Computed values

[r2SCAN] amorphous phase of InGaZnO4 (3 K/ps quench), O atom (bonded to 2 In and 1 Zn at 1.86 to 2.09 Å), quenched structure 1, no defects (remark: such values missed their lab check; a learned potential made the glass): C_Q(¹⁷O) = 5.12 MHz, EFG asymmetry parameter η = 0.24
[r2SCAN] amorphous mixed oxide of indium, gallium and zinc in the atomic proportions 3:1:2, O atom (bonded to 4 In; 3.14 Å from the defect) at an O vacancy holding two H (charge +2; as one H on metal and a hydroxyl; the missing O was bonded to 2 In, 1 Ga and 1 Zn; nearest metals In at 2.0 Å, In at 2.2 Å, Ga at 2.2 Å, Zn at 2.9 Å and Ga at 3.4 Å) (remark: such values missed their lab check; a learned potential made the glass): C_Q(¹⁷O) = -1.67 MHz, EFG asymmetry parameter η = 0.80
[HSE06 on r2SCAN geometries] amorphous mixed oxide of indium, gallium and zinc in the atomic proportions 1:1:2, O atom (bonded to 1 In, 1 Ga and 2 Zn; 3.13 Å from the defect) at an O vacancy (charge 0; the missing O was bonded to 1 Ga and 2 Zn; nearest metals Ga at 1.5 Å, Zn at 1.6 Å, Zn at 2.0 Å, Zn at 3.5 Å and Zn at 3.6 Å) (remark: such values missed their lab check; a learned potential made the glass): C_Q(¹⁷O) = 4.27 MHz
[HSE06 on r2SCAN geometries] amorphous mixed oxide of indium, gallium and zinc in the atomic proportions 5:1:6, O atom (bonded to 1 In and 3 Zn at 1.94 to 2.08 Å), quenched structure 3, no defects (remark: such values missed their lab check; a learned potential made the glass): C_Q(¹⁷O) = -2.03 MHz
[LAK on r2SCAN geometries] amorphous mixed oxide of indium, gallium and zinc in the atomic proportions 10:1:1, O atom (neighbours Ga at 1.88 Å (which has 4 O), In at 2.09 Å (5 O), In at 2.18 Å (5 O), In at 2.58 Å (6 O); 2.48 Å from the defect) at an O vacancy (charge +2; the missing O was bonded to 3 In; nearest metals In at 2.3 Å, In at 2.3 Å, In at 2.5 Å, In at 3.1 Å and In at 3.2 Å) (remark: such values missed their lab check; a learned potential made the glass): C_Q(¹⁷O) = 3.10 MHz, EFG asymmetry parameter η = 0.49
[LAK on r2SCAN geometries] non-crystalline In-Ga oxide of metal composition In:Ga = 3:1, O atom (bonded to 4 In; 3.54 Å from the defect) at an O vacancy (charge 0; the missing O was bonded to 4 In; nearest metals In at 1.9 Å, In at 2.1 Å, In at 2.3 Å, In at 3.0 Å and Ga at 3.2 Å) (remark: such values missed their lab check; a learned potential made the glass; it may ionize in a larger cell): C_Q(¹⁷O) = 1.74 MHz
[HSE06 on r2SCAN geometries] amorphous In-Zn oxide (In:Zn = 1:2), O atom (bonded to 3 In and 1 Zn; 3.22 Å from the defect) at an O vacancy (charge 0; the missing O was bonded to 2 In and 2 Zn; nearest metals Zn at 1.7 Å, In at 1.8 Å, In at 2.1 Å, Zn at 2.9 Å and Zn at 3.5 Å) (remark: such values missed their lab check; a learned potential made the glass; it may ionize in a larger cell; the sign means little, as η is near 1): C_Q(¹⁷O) = 1.98 MHz
[LAK on r2SCAN geometries] amorphous mixed oxide of indium, gallium and zinc in the atomic proportions 2:1:2, O atom (bonded to 1 In, 1 Ga and 1 Zn at 1.81 to 2.08 Å), quenched structure 2, no defects (remark: such values missed their lab check; a learned potential made the glass): C_Q(¹⁷O) = 3.73 MHz
[LAK on r2SCAN geometries] amorphous In-Ga oxide (In:Ga = 1:2), O atom (bonded to 2 In and 1 Ga; 3.30 Å from the defect) at an O vacancy holding two H (charge 0; as two H on metals; the missing O was bonded to 4 Ga; nearest metals Ga at 1.6 Å, Ga at 2.1 Å, Ga at 2.3 Å, Ga at 2.3 Å and Ga at 3.2 Å) (remark: such values missed their lab check; a learned potential made the glass): C_Q(¹⁷O) = 4.00 MHz
[r2SCAN] amorphous mixed oxide of indium, gallium and zinc in the atomic proportions 1:3:6, O atom (bonded to 1 In, 1 Ga and 2 Zn; 2.39 Å from the defect) at an O vacancy holding one H (charge +1; as H on metal; the missing O was bonded to 2 In, 1 Ga and 1 Zn; nearest metals In at 1.8 Å, Zn at 2.2 Å, Ga at 2.2 Å, In at 2.5 Å and Zn at 3.4 Å) (remark: such values missed their lab check; a learned potential made the glass; includes a lasting rearrangement of the glass): C_Q(¹⁷O) = -1.80 MHz, EFG asymmetry parameter η = 0.34
[HSE06 on r2SCAN geometries] amorphous In-Ga-Zn oxide (In:Ga:Zn = 1:4:1), O atom (bonded to 1 Ga and 2 Zn; 2.68 Å from the defect) at interstitial H (charge -1; as H on metal; nearest metals Ga at 1.6 Å, Zn at 2.5 Å, Ga at 2.7 Å, In at 2.9 Å and In at 3.3 Å) (remark: such values missed their lab check; a learned potential made the glass; usually not the lowest form at this charge): C_Q(¹⁷O) = 5.66 MHz
[r2SCAN] amorphous mixed oxide of indium, gallium and zinc in the atomic proportions 1:2:1, O atom (bonded to 1 In and 2 Ga; 2.83 Å from the defect) at an O vacancy holding two H (charge 0; as two H on metals; the missing O was bonded to 1 In, 2 Ga and 1 Zn; nearest metals Zn at 1.9 Å, Ga at 2.0 Å, In at 2.2 Å, Ga at 3.0 Å and Ga at 3.2 Å) (remark: such values missed their lab check; a learned potential made the glass; includes a lasting rearrangement of the glass): C_Q(¹⁷O) = 5.04 MHz, EFG asymmetry parameter η = 0.26